First-principles data

Calculations on the elementary step *Al(N(CH₃)₂)2I → *Al(N(CH₃)₂)2 + *I over the Al-terminated Al₃Ta (110) facet with RPBE//rev-vdW-DF2 yield an intrinsic activation energy of the surface step, from the adsorbed reactant of 0.32 eV and a transition-state energy referenced to the vapor-phase reactant of -1.25 eV.
With RPBE//rev-vdW-DF2, we obtain for the surface reaction SiH₃OC(CH₃)(CHC(CH₃)(O))(ads) → acac(ads) + SiH₃(ads) on IrSi(011) with Si termination (lattice parameters b < a < c) (acac: acetylacetonate) (remark: a lower, chelated state may have been missed; the path may rise further; it probably has a faster way to split; only an estimate, as no saddle converged; further bonds break past the saddle) an intrinsic activation energy of the surface step, from the adsorbed reactant of 0.92 eV.
With optB88-vdW//rev-vdW-DF2, we obtain for the reaction Si(CH3)2(N(C(CH3)(NCH3))(CH3))* → Si(CH3)(N(C(CH3)(NCH3))(CH3))* + CH3* on Ni(111) (remark: the same calculation in rev-vdW-DF2 missed its lab check) an intrinsic activation energy of the surface step, from the adsorbed reactant of 0.82 eV.
With optB88-vdW//rev-vdW-DF2, we obtain for the reaction Rh(acac)(CO)* → Rh(CO)* + acac* on Si-terminated MnP-type RhSi(011) (axes b < a < c) (acac: acetylacetonate) (remark: the same calculation in rev-vdW-DF2 missed its lab check) an intrinsic activation energy of the surface step, from the adsorbed reactant of 0.97 eV.
Calculations on the reaction H2* → 2 H* on Si-terminated tetragonal MoSi2(112) precovered with 12.1 Si per nm² (1.24 nm² cell) with optB88-vdW//rev-vdW-DF2 (remark: the same calculation in rev-vdW-DF2 missed its lab check on clean surfaces' barriers; the surface itself rearranges; the layer rearranges into a lower form than its reference) yield an intrinsic activation energy of the surface step, from the adsorbed reactant of 0.77 eV, a reverse activation energy relative to the separately adsorbed products of 1.90 eV and a transition-state energy referenced to the vapor-phase reactant of 0.68 eV.
With optB88-vdW//rev-vdW-DF2, we obtain for cleavage of chlorine from surface-bound SiBr₂Cl, with SiBr₂ and Cl both staying adsorbed, on TaSi₂(101̄2) terminated by silicon (remark: the same calculation in rev-vdW-DF2 missed its lab check) an intrinsic activation energy of the surface step, from the adsorbed reactant of 0.15 eV.
Calculations on *SiBrCH₃ → *CH₃ + *SiBr on the Si-terminated (111) facet of C54-TiSi₂ with optB88-vdW//rev-vdW-DF2 (remark: the same calculation in rev-vdW-DF2 missed its lab check) yield an intrinsic activation energy of the surface step, from the adsorbed reactant of 1.36 eV.
Calculations on the reaction SiH2* → SiH* + H* on Mo(110) with optB88-vdW//rev-vdW-DF2 (remark: the same calculation in rev-vdW-DF2 missed its lab check) yield an intrinsic activation energy of the surface step, from the adsorbed reactant of 0.15 eV.
Calculations on CNH* → CN* + H* on Co(0001) with r²SCAN+rVV10//rev-vdW-DF2 (remark: the same calculation in rev-vdW-DF2 missed its lab check) yield an intrinsic activation energy of the surface step, from the adsorbed reactant of 0.54 eV.
With r²SCAN+rVV10//rev-vdW-DF2, we obtain for cleavage of hydrogen from surface-bound CH₃OH, with CH₂OH and H both staying adsorbed, on Mo₅Si₃(110) terminated by silicon (remark: the same calculation in rev-vdW-DF2 missed its lab check) an intrinsic activation energy of the surface step, from the adsorbed reactant of 1.03 eV and a transition-state energy referenced to the vapor-phase reactant of 0.26 eV.
With optB88-vdW//rev-vdW-DF2, we obtain for the reaction Si3H8* → SiH3SiH2SiH2* + H* on Ni/Si-terminated NiSi(111) precovered with 2.6 Si per nm² (1.16 nm² cell) (remark: the same calculation in rev-vdW-DF2 missed its lab check on clean surfaces' barriers) an intrinsic activation energy of the surface step, from the adsorbed reactant of 0.55 eV, a reverse activation energy relative to the separately adsorbed products of 1.31 eV and a transition-state energy referenced to the vapor-phase reactant of -0.09 eV.
With r²SCAN+rVV10//rev-vdW-DF2, we obtain for cleavage of iodine from surface-bound AlBrI, with AlBr and I both staying adsorbed, on Al₃Ti(110) terminated by aluminum (remark: the same calculation in rev-vdW-DF2 missed its lab check; the top lies below the separated reactants or products) an intrinsic activation energy of the surface step, from the adsorbed reactant of 0.24 eV.
With r²SCAN+rVV10//rev-vdW-DF2, we obtain for HCO* → CO* + H* on Ru(101̄5) (remark: the same calculation in rev-vdW-DF2 missed its lab check) an intrinsic activation energy of the surface step, from the adsorbed reactant of 0.06 eV.
With RPBE//rev-vdW-DF2, we obtain for the reaction CH3C(CH)N* → CH3C(C)N* + H* on Al/Ni-terminated NiAl(110) an intrinsic activation energy of the surface step, from the adsorbed reactant of 1.10 eV.
With optB88-vdW//rev-vdW-DF2, we obtain for Ta(HBr)NBr₄* → TaNBr₄* + HBr* on TaN(101̄1) (ε phase, N-term.) (remark: the same calculation in rev-vdW-DF2 missed its lab check; the barrier may be too low, as DFT didn't follow the whole path) an intrinsic activation energy of the surface step, from the adsorbed reactant of 0.03 eV.
With optB88-vdW//rev-vdW-DF2, we obtain for the reaction AlH(acac)* → Al(acac)* + H* on Rh(111) (acac: acetylacetonate) (remark: the same calculation in rev-vdW-DF2 missed its lab check) an intrinsic activation energy of the surface step, from the adsorbed reactant of 0.10 eV.
With optB88-vdW//rev-vdW-DF2, we obtain for the CHCHCHCH* fragmentation step giving CHCHCH* + CH* on a θ-CuAl₂(001) slab terminated by Al (remark: the same calculation in rev-vdW-DF2 missed its lab check) an intrinsic activation energy of the surface step, from the adsorbed reactant of 1.09 eV.
Calculations on the reaction Mo(N(CH3)2)2(NH3)* → Mo(N(CH3)2)(NH3)* + N(CH3)2* on Mo/N-terminated β-Mo2N(001) with RPBE//rev-vdW-DF2 yield an intrinsic activation energy of the surface step, from the adsorbed reactant of 1.15 eV.
Calculations on the reaction Ir(acac)(CO)2* → Ir(CH3C(O)CC(CH3)O)(CO)2* + H* on Ir(111) precovered with 5.0 O per nm² (1.61 nm² cell, acac: acetylacetonate) with r²SCAN+rVV10//rev-vdW-DF2 (remark: the same calculation in rev-vdW-DF2 missed its lab check on clean surfaces' barriers) yield an intrinsic activation energy of the surface step, from the adsorbed reactant of 1.27 eV, a reverse activation energy relative to the separately adsorbed products of 1.54 eV and a transition-state energy referenced to the vapor-phase reactant of -1.84 eV.
Calculations on hydrogen transfer from adsorbed SiHN(CH₃)₂ to the Si-terminated TiSi(210) surface (b < c < a setting) to form adsorbed SiN(CH₃)₂ with r²SCAN+rVV10//rev-vdW-DF2 (remark: the same calculation in rev-vdW-DF2 missed its lab check) yield an intrinsic activation energy of the surface step, from the adsorbed reactant of 0.61 eV.
Calculations on the reaction SiI* → I* + Si* on Si-terminated NbSi2(10-12) with RPBE//rev-vdW-DF2 (remark: a pose with a barely broken bond is lower; the saddle is mainly another motion than the bond's breaking) yield an intrinsic activation energy of the surface step, from the adsorbed reactant of 0.56 eV.
With r²SCAN+rVV10//rev-vdW-DF2, we obtain for the reaction SiCl3I* → SiCl3* + I* on Ni-terminated δ-Ni2Si(100) (axes b < a < c) (remark: the same calculation in rev-vdW-DF2 missed its lab check) an intrinsic activation energy of the surface step, from the adsorbed reactant of 0.59 eV and a transition-state energy referenced to the vapor-phase reactant of -0.92 eV.
With RPBE//rev-vdW-DF2, we obtain for the reaction CoI2* → CoI* + I* on Al/Co-terminated CoAl(110) an intrinsic activation energy of the surface step, from the adsorbed reactant of 0.28 eV.
With RPBE//rev-vdW-DF2, we obtain for the reaction SiHOC(CH3)(CHC(CH3)(O))* → SiOC(CH3)(CHC(CH3)(O))* + H* on Co/Si-terminated CoSi(100) an intrinsic activation energy of the surface step, from the adsorbed reactant of 0.41 eV.
With rev-vdW-DF2, we obtain for SiBr₃N(CH₃)₂_ads → SiBr₂N(CH₃)₂_ads + Br_ads on silicon-terminated tetragonal WSi₂(112) (remark: this method missed its lab check) an intrinsic activation energy of the surface step, from the adsorbed reactant of 0.54 eV and a transition-state energy referenced to the vapor-phase reactant of -0.50 eV.
With rev-vdW-DF2, we obtain for the reaction O3* → O2* + O* on Cu(111) (remark: this method missed its lab check; it probably has a faster way to split) an intrinsic activation energy of the surface step, from the adsorbed reactant of 0.03 eV and a transition-state energy referenced to the vapor-phase reactant of -2.40 eV.
With optB88-vdW//rev-vdW-DF2, we obtain for AlH₃(N(CH₃)₃)(a) → AlH₃(a) + N(CH₃)₃(a) on mixed Al/Rh-terminated RhAl (110) (remark: the same calculation in rev-vdW-DF2 missed its lab check; it probably has a faster way to split) an intrinsic activation energy of the surface step, from the adsorbed reactant of 0.89 eV and a transition-state energy referenced to the vapor-phase reactant of -2.14 eV.
With RPBE//rev-vdW-DF2, we obtain for the forward step Al(N(CH₃)₃)* → Al* + N(CH₃)₃* on the mixed Al/Sc-terminated Al₃Sc(111) surface an intrinsic activation energy of the surface step, from the adsorbed reactant of 0.52 eV.
With rev-vdW-DF2, we obtain for the surface reaction CHC(ads) → CH(ads) + C(ads) on Ru/Si-terminated, CsCl-structured RuSi(110) (remark: this method missed its lab check; a much lower path may exist) an intrinsic activation energy of the surface step, from the adsorbed reactant of 1.50 eV.
Calculations on the reaction cyclo[CH(SiH2)CHCHCHCH]* → cyclo[CH(SiH)CHCHCHCH]* + H* on Si-terminated ZrSi2(021) (axes c < a < b) with RPBE//rev-vdW-DF2 yield an intrinsic activation energy of the surface step, from the adsorbed reactant of 0.56 eV.